PET-OMat-S+D3(BJ) (machine-learned potential) predicts that Cd4PbS3Se2 in Imm2, no. 44 has a wavenumber of the lowest-lying optical phonon at the Brillouin zone centre (negative if imaginary) of 24.25 1/cm.
vdW-DF3-opt2 gives ordered Mg0.4Hg0.2Zn0.4S in R3m, no. 160 a calculated electronic band gap of 1.0 eV.